DFT results

HfZr2 (P6/mmm), (10-10) surface, 8.6 Å film by MGGAC -> work function 3.2 eV